Simulation summary

compound & space group & theory & result \\
\hline
BaCa2Cu2Ge2 & R-3m & r²SCAN & mean Bader effective charge QB of Ba 1.28 e; mean Bader effective charge QB of Ca 1.29 e; mean Bader effective charge QB of Cu -0.47 e; mean Bader effective charge QB of Ge -1.46 e \\
YCuAs2 & I4/mmm & r²SCAN & interband contribution to ε2 at 0.5 eV 14; interband contribution to ε2 at 0.75 eV 18; interband contribution to ε2 at 1 eV 13; interband contribution to ε2 at 1.25 eV 10; interband contribution to ε2 at 1.5 eV 13; interband contribution to ε2 at 2 eV 13 \\
LaV3O9 & C2221 & r2SCAN shifted to the HSE06 gap & direct-transition absorption onset at α = 1 × 10⁴ cm⁻¹ 4.32 eV; calculated blueshift of the absorption onset from the bandgap 0.18 eV; direct-transition absorption onset at α = 10 × 10⁴ cm⁻¹ 4.75 eV; α at 589 nm (direct transitions only) 0.00 per μm; ideal PCE at 0.5 μm absorber thickness (direct transitions only) 0.0 % \\
MgSnSi2O6 & C2/c & r²SCAN & calculated direct band gap 3.67 eV; calculated Eg (with SOC) 3.60 eV \\